{"formula": "AlN(10-10), with one NH2 on each top Al and one H on each top N", "case": "band of the Si-N stretch of NH bonded to Al and Si (mixed with the skeletal bend at Si bonded to three C and N; one mode per cell) at the reacting site after the step N-H* + SiMe3(NMe2) → N-SiMe3* + HNMe2, 0.9 nm² cell", "xc": "r2SCAN+rVV10", "remark": "the product may have lower forms", "harmonic frequency [cm⁻¹]": 927}
{"formula": "I-covered Si(100) at 8.5 I atoms/nm², starting from the clean p(2×2) buckled-dimer surface", "case": "reaction HI(g) → I(surface) + 1/2 H2(g), 1.18 nm² cell", "xc": "HSE06//r2SCAN+rVV10", "remark": "r2SCAN+rVV10 missed its lab check on metals; a rebuilt layer, which a real surface needn't reach", "average reaction energy from zero to this coverage [eV]": -1.11}
{"formula": "rutile germanium oxide", "sg": "P42/mnm", "case": "Co_Ge, charge 0, spin 1/2, about D2h symmetry, nucleus: O with 3 Ge at 1.87 to 1.91 Å, 3.35 Å from the atom with the most spin, mean of 4 alike", "xc": "hybrid DFT (HSE06)", "smallest-magnitude principal value of the ¹⁷O hyperfine tensor [MHz]": 0.09, "principal component of A(¹⁷O) with the second-largest magnitude [MHz]": 0.21, "oxygen-17 hyperfine interaction tensor eigenvalue farthest from zero [MHz]": -1.10, "core-polarisation term of the isotropic ¹⁷O HFCC [MHz]": 0.07}
{"formula": "pyridine adsorbed on bare amorphous Al2O3", "case": "coverage 0.90 per nm², intact", "xc": "HSE06-D3//r2SCAN+rVV10", "remark": "not checked against measurements; one small patch, and a learned potential made the glass; a bond of the surface opens", "adsorption energy (negative if bound) [eV]": -1.87}
{"formula": "bare Al(111)", "case": "surface Al atom (bonded to 8 Al, and to O of the adsorbate; level with the adsorbate-free surface's top heavy atom; one of 2 alike) beside the adsorbed product of the step OMe* → O* + CH3* (earlier: OMe is adsorbed alone), coverage 0.91 per nm²", "xc": "RPBE ΔSCF on r2SCAN+rVV10 geometries", "remark": "its lab check passed, but had no case like this; the product may have lower forms", "Al 2p3/2 binding energy (referenced to the Fermi level, calibrated to one measured line) [eV]": 73.10, "Al 2p3/2 core-level shift with respect to the substrate line [eV]": 0.46}
{"formula": "diamond (carbon)", "case": "Zn_i, neutral", "xc": "PBEsol (partly with r2SCAN force constants) + T-matrix", "remark": "not checked against measurements; from a small supercell, whose images affect the defect strongly", "lowest resonance frequency of phonon scattering from scattering phase shifts, sharp and broad resonances alike [THz]": 6.8}
{"formula": "(001)-oriented polar orthorhombic Hf0.5Zr0.5O2 (space group Pca2_1) between short-circuited (110)-oriented molybdenum electrodes", "case": "8 cation planes thick, ordered alloy, bcc Mo strained to fit the film, abrupt single-domain model, polarization counted from cubic fluorite, with 1/2 F added for each outermost cation at its top interface, polarized toward the top interface", "xc": "PBEsol on r2SCAN+rVV10 geometries", "remark": "not checked against measurements", "out-of-plane electric field in the film (negative when opposite to the polarization) [MV/cm]": 1.5}
{"formula": "ordered Hf0.5Zr0.5O2", "sg": "Pc", "case": "Vac_O-W_Hf associate, polar orthorhombic phase, Hf and Zr in alternate (001) planes, charge -1, spin 1/2, on the O site with 1 Hf and 2 Zr at a mean 2.11 Å, about C1 symmetry, nucleus: Zr with 7 O at 2.03 to 2.32 Å, 3.44 Å from the atom with the most spin", "xc": "r2SCAN on HSE06 geometries", "remark": "not checked against measurements; this charge is never the stable one; the ground state is unsure", "quadrupolar coupling constant of ⁹¹Zr [MHz]": -25.2}